[PBE] In2GaSb3 (Pm), Pb substituting for In (site 2 of 4), 12.5% Pb: unit-cell parameter a = 8.024 Å, b = 4.621 Å, c lattice constant = 11.29 Å, average distance from the impurity site to the 4 nearest atoms = 2.983 Å, per-atom volume change ΔV/V0 = 1.729 %
[PBEsol] monoclinic YTaO4 (P21), N atom occupying an O lattice site (next to 3 O, 2 Ta and 2 Y), site fraction 1/16: unit-cell parameter a = 5.115 Å, b = 5.201 Å, c lattice constant = 5.389 Å, average distance from the impurity site to the 7 nearest atoms = 2.335 Å, per-atom volume change ΔV/V0 = 1.123 %
[PBEsol] orthorhombic In2AlSb2As (Imm2): unit-cell parameter a = 4.406 Å, b = 13.29 Å, c lattice constant = 6.223 Å, mass density = 5.242 g/cc, average nearest-neighbour interatomic distance = 2.615 Å, shortest interatomic distance = 2.540 Å
[PBE] cubic ordered Na0.25Li0.75H (Pm-3m): unit-cell parameter a = 4.284 Å
[PBEsol] Zr3TaAl2C2 (P3m1), B substituting for C (next to 6 Zr), 1 in 8: unit-cell parameter a = 3.241 Å, c lattice constant = 14.35 Å, average distance from the impurity site to the 6 nearest atoms = 2.305 Å, per-atom volume change ΔV/V0 = 0.906 %
[PBE] rhombohedral Hg2PI (R3m), Se atom occupying a P lattice site, 25% Se doping: unit-cell parameter a = 4.503 Å, c lattice constant = 23.81 Å, average distance from the impurity site to the 4 nearest atoms = 2.783 Å, per-atom volume change ΔV/V0 = 1.721 %
[PBE] rock-salt ZrC (Fm-3m), P substituting for C, 1 in 16: unit-cell parameter a = 4.749 Å, average distance from the impurity site to the 6 nearest atoms = 2.488 Å, per-atom volume change ΔV/V0 = 2.542 %
[r²SCAN] Hf2CoNi3Si4 (C222): unit-cell parameter a = 5.265 Å, b = 9.584 Å, c lattice constant = 5.270 Å, mass density = 8.796 g/cc, average nearest-neighbour interatomic distance = 2.364 Å, mean separation ⟨d⟩ between hafnium and its 16 closest neighbors = 2.954 Å
[PBEsol] trigonal AlVC2 (P3m1), Mo atom occupying a vanadium lattice site (4-fold site), site fraction 1/8: unit-cell parameter a = 3.406 Å, c lattice constant = 8.391 Å, average distance from the impurity site to the 4 nearest atoms = 2.030 Å, per-atom volume change ΔV/V0 = 0.821 %
[r²SCAN] CrB-type ThIr, Ga atom occupying an Ir lattice site, site fraction 1/12: unit-cell parameter a = 3.941 Å, b = 11.40 Å, c lattice constant = 4.223 Å, average distance from the impurity site to the 9 nearest atoms = 3.064 Å, per-atom volume change ΔV/V0 = 1.137 %
[PBEsol] monoclinic La3YO6 (Cm): unit-cell parameter a = 13.62 Å, b = 3.858 Å, c lattice constant = 6.640 Å, lattice parameter β (conventional cell) = 118.9 degrees
[PBEsol] LiNO3 (R-3c): unit-cell parameter a = 4.688 Å, c lattice constant = 14.89 Å; vs lab value: a = 4.692, c = 15.206 Å (calcite type (NaNO3 structure), hexagonal cell, 293 K)
[PBEsol] tetragonal Bi2O2Se (I4/mmm), Pb atom occupying a Bi lattice site, 25% Pb doping: unit-cell parameter a = 3.868 Å, c lattice constant = 12.26 Å, average distance from the impurity site to the 4 nearest atoms = 2.402 Å, per-atom volume change ΔV/V0 = 0.600 %
[r²SCAN] orthorhombic Hf4CN3 (Cmmm), Ti atom occupying a Hf lattice site (next to 2 C and 4 N), site fraction 1/16: unit-cell parameter a = 6.407 Å, b = 9.070 Å, c lattice constant = 3.200 Å, average distance from the impurity site to the 6 nearest atoms = 2.251 Å, per-atom volume change ΔV/V0 = -0.893 %
[PBE] Pt (Fm-3m), Ag substituting for Pt, 1 in 27: unit-cell parameter a = 3.973 Å, average distance from the impurity site to the 12 nearest atoms = 2.809 Å, per-atom volume change ΔV/V0 = 0.283 %
[PBEsol] orthorhombic Si2CGe (Pmn21): unit-cell parameter a = 3.382 Å, b = 7.172 Å, c lattice constant = 4.876 Å, mass density = 3.955 g/cc, average nearest-neighbour interatomic distance = 2.020 Å, shortest interatomic distance = 1.911 Å